{"compound": "CaPdSeO6", "space_group": "P312", "method": "r2SCAN", "mean longitudinal polar phonon [meV]": 60}
{"compound": "Bi2OSe2", "space_group": "Cmc2_1", "method": "r2SCAN+rVV10 and r2SCAN", "largest shear thickness coupling k2 [%]": 6.4, "largest clamped film e31f [C/m²]": 0.82, "largest harvesting figure [GPa]": 2.3}
{"compound": "ordered Mg0.5Hg0.5S", "space_group": "R3m", "method": "HSE06+SOC", "undoped conductivity over relaxation time (a, 900 K) [×10¹⁸ per Ω m s]": 0.00024, "undoped conductivity over relaxation time (c, 900 K) [×10¹⁸ per Ω m s]": 0.00015}
{"compound": "BaMgTe2", "space_group": "Pnma", "method": "r2SCAN+rVV10", "mean phonon frequency (Ba) [cm-1]": 79, "mean phonon frequency (Mg) [cm-1]": 183, "mean phonon frequency (Te) [cm-1]": 88}
{"compound": "NdTl", "space_group": "Pm-3m", "method": "r2SCAN", "resistivity at 300 K [μΩ cm]": 37.0}
{"compound": "monopotassium phosphate (KH2PO4)", "space_group": "P-1", "system": "holes", "method": "HSE06+SOC", "remark": "The holes are so heavy that they may hop rather than move in bands, which the calculation assumes", "Seebeck coefficient at 300 K (doping 1e+18 per cm³) [μV/K]": 733, "Seebeck coefficient at 300 K (doping 1e+19 per cm³) [μV/K]": 535, "Seebeck coefficient at 300 K (doping 1e+20 per cm³) [μV/K]": 336, "Seebeck coefficient at 300 K (doping 1e+21 per cm³) [μV/K]": 128}
{"compound": "RbPrS2", "space_group": "R-3m", "method": "r2SCAN and r2SCAN+rVV10", "electronic permittivity": 4.54, "ionic permittivity": 7.47, "refractive index": 2.13, "birefringence": 0.257, "reflectance below the gap": 0.130, "electronic polarisability [Å³ per formula unit]": 15.3}
{"compound": "CaNbO3", "space_group": "Pnma", "method": "r2SCAN", "remark": "without LO-TO splitting", "highest zone-center phonon frequency [cm⁻¹]": 682}
{"compound": "BaAg2GeSeS3", "space_group": "Cm", "system": "electrons", "method": "HSE06+SOC", "Seebeck coefficient at 300 K (doping 1e+18 per cm³) [μV/K]": -301, "Seebeck coefficient at 300 K (doping 1e+19 per cm³) [μV/K]": -127, "Seebeck coefficient at 300 K (doping 1e+20 per cm³) [μV/K]": -34}
{"compound": "WTeO6", "space_group": "R-3", "method": "r2SCAN", "electronic permittivity": 5.32, "ionic permittivity": 29.1, "refractive index": 2.31, "birefringence": 0.059, "reflectance below the gap": 0.156, "electronic polarisability [Å³ per formula unit]": 13.7}
{"compound": "ordered Ba1.5Sr0.5Si", "space_group": "Pmc2_1", "system": "300 K", "method": "r2SCAN", "frequency below which heat is carried (50%) [cm-1]": 27, "frequency below which heat is carried (90%) [cm-1]": 80}
{"compound": "ZnGa2GeN4", "space_group": "I-42m", "method": "r2SCAN", "rms displacement at 298 K (N, c) [Å]": 0.064, "rms displacement at 298 K (N, perpendicular to c) [Å]": 0.062}
{"compound": "MnSn2", "space_group": "I4/mcm", "system": "at 300 K", "method": "r2SCAN", "median free path (heat carriers) [nm]": 29, "median speed (heat carriers) [km/s]": 1.9, "median lifetime (heat carriers) [ps]": 11}
{"compound": "LaY3O6", "space_group": "C2", "method": "r2SCAN", "highest phonon frequency [cm-1]": 603, "highest longitudinal phonon frequency at gamma [cm-1]": 603, "mean phonon frequency [cm-1]": 302, "Debye temperature of the mean phonon frequency [K]": 578, "widest phonon gap [cm-1]": 33, "zero point energy [meV/atom]": 56.1}
{"compound": "Na6WP4", "space_group": "P6_3mc", "system": "electrons in the conduction band", "method": "r2SCAN+SOC", "remark": "The undoped crystal's own electrons and holes change the coefficient by 10 μV/K or more up to 10¹⁸ per cm³ at 900 K, and the second set's often at heavier doping and lower temperature too. Those values hang on the gap, and on giving electrons and holes the same relaxation time. r2SCAN usually makes a gap too narrow. HSE06 gives these bands a gap of 1.80 eV", "Seebeck coefficient at 900 K (doping 1e+18 per cm³) [μV/K]": -732, "Seebeck coefficient at 900 K (doping 1e+19 per cm³) [μV/K]": -562, "Seebeck coefficient at 900 K (doping 1e+20 per cm³) [μV/K]": -364, "Seebeck coefficient at 900 K (doping 1e+21 per cm³) [μV/K]": -170}
{"compound": "Co2InSnO6", "space_group": "R3", "method": "r2SCAN+U", "highest phonon frequency [cm-1]": 660, "mean phonon frequency [cm-1]": 370, "Debye temperature of the mean phonon frequency [K]": 709, "widest phonon gap [cm-1]": 30, "zero point energy [meV/atom]": 68.8, "isochoric specific heat at 298 K [J/(g K)]": 0.421}
{"compound": "trirutile Ta2VO6", "method": "r2SCAN+U", "vibrational free energy (50 K) [meV/atom]": 68, "vibrational free energy (100 K) [meV/atom]": 67, "vibrational free energy (200 K) [meV/atom]": 58, "vibrational free energy (298 K) [meV/atom]": 42, "vibrational free energy (600 K) [meV/atom]": -42, "vibrational free energy (1000 K) [meV/atom]": -209}
{"compound": "Cd3BeS4", "space_group": "I-42m", "system": "300 K", "method": "r2SCAN", "median free path (heat carriers) [nm]": 150, "median speed (heat carriers) [km/s]": 2.2, "median lifetime (heat carriers) [ps]": 54}
{"compound": "Hg3SeS2", "space_group": "Cmc2_1", "system": "electrons in the conduction band", "method": "r2SCAN+SOC", "remark": "The undoped crystal's own electrons and holes change the coefficient by 10 μV/K or more up to 10¹⁸ per cm³ at 300 K, up to 10¹⁹ at 600 K and up to 10¹⁹ at 900 K, and the second set's often at heavier doping and lower temperature too. Those values hang on the gap, and on giving electrons and holes the same relaxation time. r2SCAN can close a real gap. HSE06 gives these bands a gap of 0.23 eV", "Seebeck coefficient at 600 K (doping 1e+18 per cm³) [μV/K]": -63, "Seebeck coefficient at 600 K (doping 1e+19 per cm³) [μV/K]": -76}
{"compound": "magnesium hydrogen selenite (Mg(HSeO3)2)", "space_group": "P2_1/c", "method": "r2SCAN", "mean static permittivity": 5.8, "mean polar phonon [meV]": 70, "mean phonon [meV]": 75}
{"compound": "Na3B3O4(OH)4", "space_group": "Cc", "system": "electrons", "method": "HSE06+SOC", "Seebeck coefficient at 300 K (doping 1e+18 per cm³) [μV/K]": -417, "Seebeck coefficient at 300 K (doping 1e+19 per cm³) [μV/K]": -225, "Seebeck coefficient at 300 K (doping 1e+20 per cm³) [μV/K]": -75}
{"compound": "ordered HgGeAs1.5P0.5", "space_group": "C2", "system": "electrons in the conduction band", "method": "r2SCAN+SOC", "remark": "The undoped crystal's own electrons and holes change the coefficient by 10 μV/K or more up to 10¹⁸ per cm³ at 300 K, up to 10¹⁹ at 600 K and up to 10¹⁹ at 900 K, and the second set's often at heavier doping and lower temperature too. Those values hang on the gap, and on giving electrons and holes the same relaxation time. r2SCAN usually makes a gap too narrow. HSE06 gives these bands a gap of 0.04 eV", "highest power factor over relaxation time (with a coefficient of at least 100 microvolt per K, 300 K) [×10¹⁰ W/(m K² s)]": 0.99}
{"compound": "CaLaPTe", "space_group": "R3m", "method": "r2SCAN+rVV10 and r2SCAN", "remark": "signs depend on the cell's orientation", "piezoelectric strain coefficient (d15) [pC/N]": -3.5, "piezoelectric strain coefficient (d22) [pC/N]": 1.0, "piezoelectric strain coefficient (d31) [pC/N]": -1.3, "piezoelectric strain coefficient (d33) [pC/N]": 2.5}
{"compound": "Rb2NbF6", "space_group": "P-3m1", "method": "r2SCAN and HSE06", "highest polar longitudinal frequency [cm-1]": 607}